| Formula | Symmetry | Theory | Result |
|---|---|---|---|
| Ta2Nb3Ru2 | C2/m | DFT-r2SCAN | intensity reflection coefficient at 450 nm 60 %; intensity reflection coefficient at 550 nm 61 %; intensity reflection coefficient at 633 nm 64 %; intensity reflection coefficient at 650 nm 64 % |
| GaFe3 | Pm-3n, No. 223 | r2SCAN+SOC | spin-only magnetisation 1.79 T |
| Zn5Ni2Y | Immm, No. 71 | DFT-r2SCAN | unscreened Drude plasma frequency ħω_p 5.42 eV; minimum unscreened plasma energy over polarizations 4.84 eV; ħω of the lowest plasmon 13.25 eV; localised surface plasmon Q factor (−ε1/ε2) for 633 nm light 0.82; fraction of incident sunlight absorbed by an opaque specimen 29 %; visible light transmission (VLT) through a 10 nm film 31 % |
| PdCo | R-3m, No. 166 | DFT-r2SCAN | 3d-projected electron count per Co site in the occupied bands 7.7; EF-referenced center of mass of the occupied Co 3d partial DOS -2.65 eV; 4d-projected electron count per Pd site in the occupied bands 9.3; EF-referenced center of mass of the occupied Pd 4d partial DOS -3.40 eV |